Simulation summary

Crystal	Symmetry	System	Functional	Remark	Result
hexagonal Co	P6_3/mmc	vacancy-trapped helium, FM state, He 12-fold coordinated to Co	PBEsol on rescaled RPBE geometries	not checked against measurements	vacancy trapping energy of interstitial helium neglecting zero-point energy (positive when trapping is favorable) 2.51 eV; ZPE-corrected binding energy Eb between interstitial He and the vacancy (RPBE ZPE, positive when binding is favourable) 2.52 eV
tetragonal RuO2	P4_2/mnm	He at a vacancy trap on the O sublattice, He with 3 Ru and 1 O neighbors	PBEsol on rescaled r2SCAN geometries	not checked against measurements; run without spin, though r2SCAN would give the crystal moments	vacancy trapping energy of interstitial helium neglecting zero-point energy (positive when trapping is favorable) 1.15 eV